{"compound": "PtSnTe6Zr", "space_group": "Cm, no. 8", "method": "DFT (PBEsol)", "volume [Å³ per atom]": 28.3}
{"compound": "TaPtSe2Te2", "space_group": "P-3m1", "method": "vdW-DF-cx", "remark": "doubtful: it includes the strain energy of another functional's geometry", "energy of formation [eV per atom]": -0.33}
{"compound": "Cs2UO4 (cesium monouranate)", "space_group": "I4/mmm, no. 139", "system": "biaxial ε∥ = +1.5%, (001) plane", "method": "PBE0+SOC", "remark": "doubtful: the k-points may have missed a band edge, or a crossing of bands", "theoretical band gap [eV]": 3.93}
{"compound": "Cl4OTe", "space_group": "I4/m, no. 87", "system": "fixed WOCl4 cell", "method": "DD-RSH-CAM", "theoretical band gap [eV]": 2.76}
{"compound": "MoNb2Ni", "space_group": "P4/mmm, no. 123", "method": "MACE-MPA-0 (machine-learned potential)", "remark": "without LO-TO splitting", "top optical phonon [cm⁻¹]": 199}
{"compound": "ordered Zr1.5Ti0.5InC", "space_group": "P3m1, no. 156", "method": "DFT (r2SCAN)", "density [g/cm³]": 6.792, "mean distance to the nearest neighbour [Å]": 2.466, "lattice constant a [Å]": 3.310, "lattice constant c [Å]": 14.82, "mean distance from the Ti site to its 3 nearest neighbours [Å]": 2.176}
{"compound": "CaIrLaZn", "space_group": "Amm2, no. 38", "method": "hybrid DFT (HSE06)", "energy of formation [eV per atom]": -0.49}
{"compound": "Ag3Co2InRu4", "space_group": "Amm2, no. 38", "method": "DFT (PBEsol)", "net moment [μB per atom]": 0.18}